First-principles data

We ran GGA-PBEsol on IrZr6Sb2 (P-62m) and found that its theoretical energy gap is 0.00 eV.